Computed values

With HSE, we obtain for Ca2HfVSb4 (space group P2/m, no. 10) a volume of 27.2 Å³/atom.

With TM, we obtain for Ca2Ni3As (space group R-3m, no. 166) a volume of 15.6 Å³/atom.

With HSEsol, we obtain for GeSi3C6 (space group Cm) (at 5 GPa) a volume of 9.3 Å³/atom.

With SevenNet-0 (machine-learned potential), we obtain for SrCu (space group Cmcm, no. 63) a volume of 28.4 Å³/atom.